{"formula": "Hf3S5Te", "sg": "P3m1", "xc": "r2SCAN+rVV10", "D(E) averaged from about 0.2 eV below to about 0.2 eV above EF [states/eV per atom]": 0.193}
{"formula": "trigonal MgYAu2Cd2", "sg": "P-3m1, No. 164", "xc": "MS-PBEl", "cell volume per atom [Å3/atom]": 21}
{"formula": "La5AgS8", "sg": "I-4", "xc": "B1WC", "calculated lowest direct band-gap energy E_dir [eV]": 2.868}
{"formula": "triclinic Sc4LiMg", "sg": "P-1, No. 2", "xc": "DFT-LDA", "remark": "doubtful: it includes the strain energy of another functional's geometry", "ΔH_mix relative to Sc2Mg (Cmcm) and Sc2Li (Cmcm) [meV per atom]": 0.203}
{"formula": "hexagonal Sc3AlC", "sg": "P6_3/mmc, No. 194", "case": "at the lattice parameters of Sc3AlO", "xc": "WC", "D(E) averaged from about 0.2 eV below to about 0.2 eV above EF [states/eV per atom]": 0.357}
{"formula": "monoclinic Ta5Pt", "sg": "C2/m, No. 12", "case": "biaxial ε∥ = -0.75%, (100) plane", "xc": "N12", "calculated Eg [eV]": 0.0}
{"formula": "orthorhombic WMoIrCo", "sg": "Pmmm, No. 47", "case": "at the lattice parameters of WMoIrPt", "xc": "DFT-LDA", "magnetic moment per atom [μB per atom]": 0.0}
{"formula": "orthorhombic ordered Mg0.8Zn0.2O", "sg": "Immm, No. 71", "case": "pressurized to 6 GPa", "xc": "DFT (PBEsol)", "cell volume per atom [Å3/atom]": 9}
{"formula": "orthorhombic ordered In0.8Ga0.2P0.2As0.8", "sg": "Imm2, No. 44", "case": "uniaxial strain ∥ [010]: -1.6%", "xc": "HISS", "cell volume per atom [Å3/atom]": 26}
{"formula": "GaAl3BAs5", "sg": "R3m", "xc": "DFT (PBEsol)", "enthalpy of formation [eV/atom]": -0.2}
{"formula": "trigonal In3Ga2AlP6", "sg": "P3m1, No. 156", "xc": "PET-MAD-S 1.6 (machine-learned potential)", "lowest zone-center optical phonon frequency (negative if imaginary) [cm⁻¹]": 39.72, "κl,avg (300 K) [W/m-K]": 28.93, "lattice thermal conductivity κ⊥ (normal to c) at 300 K [W/m-K]": 33.20, "c-axis κ_lat at 300 K [W/m-K]": 20.40, "direction-averaged lattice contribution to the thermal conductivity at 300 K with every element isotopically pure [W/m-K]": 29.32}
{"formula": "O1-NiO2", "sg": "P-3m1", "xc": "LDA+U", "remark": "doubtful: it relaxed to a cell whose proportions differ from the given one's by over 8%", "lowest zone-center optical phonon frequency (negative if imaginary) [cm⁻¹]": 548.5}